{"compound": "zinc(II) oxide", "system": "Ag substitutional on Zn adjacent to a S substitutional on O, charge 0, spin 1/2, about C3v symmetry, nucleus: S with 3 Zn at 2.27 Å and 1 Ag at 2.32 Å, part of the defect, 2.32 Å from the atom with the most spin", "method": "PBEsol on HSE06 geometries", "quadrupole coupling eQVzz/h of ³³S [MHz]": -17.2, "net spin on the atom (in its Voronoi cell) [electrons]": 0.275}
{"compound": "monoclinic HfO2", "space_group": "P21/c", "system": "S on O's site next to Ti on Hf's site, charge +1, spin 1/2, on the O site with 3 Hf at a mean 2.08 Å, about C1 symmetry, nucleus: S with 1 O at 2.27 Å, 1 Ti at 2.32 Å and 3 Hf at 2.49 to 2.87 Å, part of the defect and with the most spin", "method": "HSE06", "remark": "this charge is never the stable one", "quadrupole coupling eQVzz/h of ³³S [MHz]": -31.8, "field-gradient asymmetry η": 0.20, "net spin on the atom (in its Voronoi cell) [electrons]": 0.507, "net s spin on the atom (in its PAW sphere) [electrons]": 0.016, "net p spin on the atom (in its PAW sphere) [electrons]": 0.324, "net d spin on the atom (in its PAW sphere) [electrons]": 0.006}